First-principles data

amorphous In-Ga-Zn oxide (In:Ga:Zn = 2:1:1), O atom (neighbours In at 2.04 Å (which has 4 O), In at 2.15 Å (6 O), In at 2.20 Å (5 O), In at 2.24 Å (6 O); 2.71 Å from the defect) at an O vacancy (charge +1; the missing O was bonded to 3 In and 1 Ga; nearest metals In at 1.9 Å, Ga at 2.2 Å, In at 2.7 Å, In at 3.4 Å and In at 3.6 Å); HSE06 on r²SCAN geometries (remark: a learned potential made the glass; this form is never the stable one in HSE06); s-orbital spin population in the atom's PAW sphere: 0.007 electrons; p-orbital spin population in the atom's PAW sphere: 0.048 electrons
an isolated pair of neutral N and Rh atoms, lowest electronic state found, relative to the separate atoms; scalar-relativistic CCSD(T) (remark: not checked against measurements); interaction energy at a separation of 0.45 Å: 866.4 eV; interaction energy at a separation of 0.5 Å: 644.3 eV; interaction energy at a separation of 0.6 Å: 356.4 eV; interaction energy at a separation of 0.7 Å: 192.3 eV; interaction energy at a separation of 0.8 Å: 103.6 eV; interaction energy at a separation of 0.9 Å: 55.59 eV
pristine Ru(0001), (diisopropylamino)silane adsorbed on a full inhibitor layer of butanethiol (bound by BuSH → C4H9S* + ½ H2; 5.7 per nm²), in-plane cell area 1.57 nm²; transition-state theory on optB88-vdW//r²SCAN+rVV10 (remark: not checked against measurements; with estimated vibrations); log10[k_des,mol (s⁻¹)] at 150 °C: 12.8
hexagonal La2O3 (space group #164), W interstitial (W_i); HSE06 (remark: a lower state may be missing; a further charge may be stable; this method missed its lab check); max. stable charge state q: 6 e; lowest thermodynamically stable charge state: 0.00 e
β-Si3N4, substitutional Cr impurity at the Si site (Cr_Si), total magnetic moment 1 μB for q = +1 and 2 μB for q = 0; HSE06; (0/+1) level relative to the valence band maximum: 0.51 eV; (0/+1) level's depth below the conduction band minimum: 5.26 eV
the gas-phase dissociative ionization e⁻ + GeH3(iPr) → GeH2(iPr) + H⁺ + 2 e⁻; PBE0-D3(BJ)//ωB97X-D3(BJ) (remark: not checked against measurements); Eth (thermochemical, 0 K): 17.09 eV
the aqueous cleavage of the Si-O bond of Si(OH)3-OH by H3PO4, 3 further explicit waters, etchant at 1 mol/L, associative path; r²SCAN-D4/SMD//B3LYP-D4 (remark: this method missed its lab check); Gibbs energy of activation at 25 °C taken as the largest increase from the reactants or any preceding minimum: 52.1 kJ mol⁻¹; decadic logarithm of the Eyring–Polanyi rate per bond in s⁻¹ at 25 °C with etchant at 1 mol dm⁻³: 3.7
calcium–thallium neutral-atom pair in isolation, lowest electronic state located, positive if the negative end points away from Tl; scalar-relativistic r²SCAN; dipole moment with the atoms 1.3 Å apart: -7.14 D; dipole moment with the atoms 1.4 Å apart: -1.28 D; dipole moment with the atoms 1.5 Å apart: -1.68 D; dipole moment with the atoms 1.6 Å apart: -1.88 D; dipole moment with the atoms 1.8 Å apart: -1.98 D; dipole moment with the atoms 2 Å apart: -2.22 D
a single Ir adatom on Ir(111) with Sn in a quarter of its top layer; transition-state theory on PBEsol with r²SCAN+rVV10's prefactor (remark: not checked against measurements; the added element's arrangement is assumed); hop frequency per pathway in the easiest direction at 25 °C: 27 s⁻¹; hop frequency per pathway in the easiest direction at 100 °C: 3600 s⁻¹; hop frequency per pathway in the easiest direction at 250 °C: 950000 s⁻¹; hop frequency per pathway in the easiest direction at 400 °C: 2.1e+07 s⁻¹
amorphous mixed oxide of indium, gallium and zinc in the atomic proportions 1:3:6, O atom (bonded to 1 Ga and 3 Zn; 2.93 Å from the defect) at an O vacancy holding one H (charge -1; as H on metal; the missing O was bonded to 1 Ga and 3 Zn; nearest metals Ga at 1.8 Å, Zn at 1.9 Å, Zn at 2.2 Å, Zn at 2.6 Å and Zn at 3.3 Å); HSE06 on r²SCAN geometries (remark: such values missed their lab check; a learned potential made the glass; metals trap two of the electrons, and in HSE06 such forms are almost never as stable as charge +1); NQCC C_Q for ¹⁷O: 4.98 MHz
wurtzite AlN co-doped with Be (25% of cation sites) and Hf (25% of cation sites), fully relaxed Al24Be12Hf12N48 supercell, one special quasi-random structure; r²SCAN+rVV10; basal-plane static dielectric constant at fixed strain: 11.09; κ33 (static, fixed strain): 18.73
SiH4 adsorbed on Cu(100), with half a layer of Cl in fourfold hollows (c(2×2)), 0.99 intact molecules per nm²; r²SCAN+rVV10; minimum non-bonding separation of adsorbate Si from surface Cl: 3.57 angstrom; largest change in Si-H bond length on adsorption: 0.001 angstrom
HfO2 (space group Pca21), Sc on Hf's site; r2SCAN; no. of unpaired electrons for defect charge +1: 0.0; no. of unpaired electrons for defect charge 0: 1; no. of unpaired electrons for defect charge -1: 0.0
tetragonal P42/nmc Hf0.5Zr0.5O2 with Ga substituting 6.25% of the cation sites and charge-compensating vacancies on 1.56% of the O sites, -1% biaxial strain relative to the polar phase's (111) plane, lowest-energy orientation for this phase, one Hf15Zr15Ga2O63 SQS cell; PBEsol (remark: not checked against measurements; the tetragonal cell is distorted, and is tetragonal only on average); shortest cell edge in the pseudocubic setting: 5.055 angstrom; intermediate pseudo-cubic cell parameter: 5.071 angstrom; long-axis lattice parameter of the pseudocubic cell: 5.161 angstrom
alpha-GaN, substitutional Se impurity at the N site (Se_N), +1 charge state, excluding phonon scattering by free carriers, isotropic average; r²SCAN + T-matrix and Boltzmann transport (remark: this method missed its lab check on dopants that give free carriers; the defect's scattering is probably a little low); lattice thermal conductivity at 300 K for a defect concentration of 1 × 10¹⁷ cm⁻³: 240 W m-1 K-1; lattice thermal conductivity κL (300 K, 1e18 defects/cm³): 236 W m-1 K-1; κL at 300 K with 1 × 10¹⁹ defects/cm³: 207 W m-1 K-1; κL at 300 K with 1 × 10²⁰ defects/cm³: 123 W m-1 K-1; phononic thermal conductivity at 300 K with 1 × 10²¹ defects per cubic centimetre: 47.0 W m-1 K-1
non-crystalline In2O3, O atom (bonded to 3 In at 2.03 to 2.13 Å) (the highest in coupling of 3 such), pristine structure from quench run 4; HSE06 on r²SCAN geometries (remark: such values missed their lab check; a learned potential made the glass); NQCC C_Q for ¹⁷O: 6.26 MHz
diamond cubic Si (space group Fd-3m), interstitial N next to interstitial O, charge 0, spin 1/2, about Cs symmetry, nucleus: Si with 1 N at 1.72 Å and 2 Si at 2.29 Å, with the most spin; PBEsol on HSE06 geometries (remark: this charge is never the stable one); atomic spin population (Voronoi partitioning): 0.312 electrons
vapor-phase conversion of SiCl4 and SiH(CH3)3 into SiHCl3 and SiCl(CH3)3 by exchange of ligands; ωB97X-D3(BJ); reaction entropy ΔSr (298 K, 1 bar): 13.8 J/(mol K); reaction zero-point energy change ΔE_ZPE: 1.3 kJ mol⁻¹
amorphous ZrO2, one H2 molecule, at one cell's lowest site, centred 2.37 Å from the nearest atom of the undisturbed glass, closest contact H to O 2.31 Å; PBE0-D3(BJ) on r²SCAN+rVV10 geometries (remark: not checked against measurements; a learned potential made the glass; for the intact gas, which may also react with the glass); incorporation energy relative to the isolated gas species (negative if bound): -0.01 eV
solid Al(NH3)Cl3, molecular crystal, space group Pbca, 8 formula units per primitive cell; rev-vdW-DF2; mean Al-Cl bond length: 2.140 angstrom; mean Al-N bond length: 1.943 angstrom; shortest Cl···H contact between neighbouring molecules: 2.45 angstrom; shortest Cl···N contact between neighbouring molecules: 3.37 angstrom; nearest Cl–Cl distance between neighbouring molecules: 3.57 angstrom; shortest Cl···Al contact between neighbouring molecules: 4.23 angstrom
V_O defect in amorphous In-Ga-Zn oxide, In/Ga/Zn = 2/1/3; HSE06 (remark: a learned potential made the glass; not checked against measurements); sample-to-sample σ of the long-range Em referenced to the deepest site, q = +2: 0.26 eV
porous organosilicate glass (SiCOH) with two methyl groups to three Si; r²SCAN on r²SCAN+rVV10 cells (remark: the glass is a bond-switching model); static dielectric constant: 2.59; electronic dielectric constant: 1.85
Cl interstitial defect in a low-density amorphous InGaZnO4 network (5.24 g cm⁻³), EF at the CBM, referenced to ½Cl2; HSE06 (remark: a learned potential made the glass; not checked against measurements); standard deviation of the formation energy over sites, charge state -1: 0.29 eV
solid Sn(dmae)2, molecular crystal, space group Aea2, 2 formula units per primitive cell; PBE0-D4//rev-vdW-DF2 (remark: the same calculation in rev-vdW-DF2 missed its lab check on differences between like compounds; melting and decomposition are ignored; this method overstates metal-organics' vapor pressures, on average over tenfold); log10(p_vap/Pa) at 25 °C: 0.6; log10(p_vap/Pa) at 50 °C: 1.7; log10(p_vap/Pa) at 100 °C: 3.5; log10(p_vap/Pa) at 150 °C: 4.8; T_sub at a vapor pressure of 1 Torr: 334 K